Simulation summary

Compound	System	Functional	Remark	d31 piezoelectric coefficient [pm/V]	d32 piezoelectric coefficient [pm/V]	d15 piezoelectric coefficient [pm/V]	d24 piezoelectric coefficient [pm/V]
polar orthorhombic Pca2_1 phase of HfO₂ with 12.5% of its cations replaced by Y clustered on neighbouring sites and 3.12% of its O sites vacant for charge compensation	mechanically free, Hf₂₈Y₄O₆₂ cell, monodomain, long axis as 1, polarization as 3, sign of P taken from the fluorite reference	DFT-LDA	not checked against measurements	1.0	-2.3	4.2	10.6
polar Pca2₁ phase of Hf₀.₅Zr₀.₅O₂ with 12.5 cat.% Er and compensating vacancies on 3.12% of O sites	σ = 0, Hf₁₄Zr₁₄Er₄O₆₂ SQS (one configuration), monodomain, direction 1 = longest axis, direction 3 = +P defined from the fluorite structure	DFT-LDA	not checked against measurements	4.6	-3.9	4.9	14.4
polar Pca2₁ phase of ZrO₂ with 12.5 cat.% Lu and compensating vacancies on 3.12% of O sites	σ = 0, Zr₂₈Lu₄O₆₂ SQS (one configuration), monodomain, direction 1 = longest axis, direction 3 = +P defined from the fluorite structure	HSE	not checked against measurements; the polar phase is strongly distorted; uncertain, as one strain is very soft	0.4	-3.3	-1.3	16.6
polar orthorhombic Pca2_1 phase of HfO₂ with 12.5% of its cations replaced by La clustered on neighbouring sites and 3.12% of its O sites vacant for charge compensation	mechanically free, Hf₂₈La₄O₆₂ cell, monodomain, long axis as 1, polarization as 3, sign of P taken from the fluorite reference	r2SCAN+rVV10	not checked against measurements; the polar phase is strongly distorted; uncertain, as one strain is very soft	0.2	-2.6	5.4	21.6